Calculated properties

1. Sr4S3Se (Pm-3m): HISS+SOC theoretical electronic band gap 3.7 eV
2. LaSF (P-6m2): PBEsol lowest ω_opt(Γ) (< 0 if imaginary) 137.4 cm⁻¹, orientation-averaged phonon thermal conductivity at 300 K 6.742 W m-1 K-1, κL (⊥ c, 300 K) 6.805 W m-1 K-1, κL,c(300 K) 6.616 W m-1 K-1, average lattice thermal conductivity of the isotopically pure crystal at 300 K 6.749 W m-1 K-1
3. W2O2I3Br5 (P1): r2SCAN+rVV10 (remark: doubtful) hole effective mass (harmonic mean over directions) 0.817 m0
4. Ag3PdNi (P2/m): PBEsol volume 15 Å³ per atom
5. TiNi5 (Cmmm): HISS N(E) within ~0.2 eV of EF 0.380 states/eV per atom
6. In7P2As2Sb3 (I-4m2): PET-MAD-S 1.6 (machine-learned potential) lowest ω_opt(Γ) (< 0 if imaginary) 32.28 cm⁻¹, orientation-averaged phonon thermal conductivity at 300 K 9.963 W m-1 K-1, κL (⊥ c, 300 K) 11.61 W m-1 K-1, average lattice thermal conductivity of the isotopically pure crystal at 300 K 9.993 W m-1 K-1
7. TiGeO4 (I-4m2), -1.2% biaxial strain in the (110) plane: HSE06 lowest ω_opt(Γ) (< 0 if imaginary) 192.6 cm⁻¹
8. TiCu2Sn (I4/mmm), constrained to the TiPd2Sn lattice: r2SCAN theoretical electronic band gap 0.0 eV